Simulation summary

Calculations on a single Cl atom inserted into amorphous Ti35Al15N50 (mean over cells, at the most stable site) with DFT-r2SCAN (remark: a most stable site has a host atom moved to another place, and a lower one may have been missed; a learned potential made the glass) yield a Cl–host nearest-neighbor distance of 2.39 angstrom and a coordination number of Cl of 5.7.